First-principles data

- Hf5O2N5 [C2/m]: r2SCAN resistivity times mean free path along worst axis 149 ×10⁻¹⁶ Ω m²
- Sn₃InCo [C2/m]: r2SCAN electrons per atom (filled shells, Co 3d) 8.1, band centre from the Fermi level (filled shells, Co 3d) -1.38 eV, electrons per atom (filled shells, In 5s) 1.2, band centre from the Fermi level (filled shells, In 5s) -5.06 eV, electrons per atom (filled shells, In 5p) 1.9, band centre from the Fermi level (filled shells, In 5p) -3.77 eV
- C₁₄H₁₈Br₂N₂S₂ [P-1]: r2SCAN+rVV10 theoretical band gap 2.34 eV
- PtPd₄MgAs [P4/mmm]: r2SCAN (remark: metallic, and in good metals electrons carry most of the heat) bulk over shear modulus 2.57, longitudinal sound speed 4.74 km/s, transverse sound speed 2.40 km/s, mean sound speed 2.69 km/s, Debye temperature 320 K, minimum lattice thermal conductivity 0.85 W/(m K)
- MgCo2In5 [P42/m]: r2SCAN nearest neighbours (Co–In) 2.57 Å, nearest neighbours (Mg–Co) 2.65 Å
- BaPuP₂O₈ [C2/m]: r2SCAN+U energy above hull 55 meV/atom, density 5.15 g/cm³
- RuBiYO₆ [P-31c]: r2SCAN Curie temperature 188 K, mean field temperature 221 K, Curie Weiss temperature 221 K, magnon bandwidth 76 meV
- Al₄AgCa₂Si₃ [P-4m2]: r2SCAN absorption of a small sphere in water (400 to 700 nm) 12 μm²/μm³, absorption of a small sphere in water (700 to 1350 nm) 4.7 μm²/μm³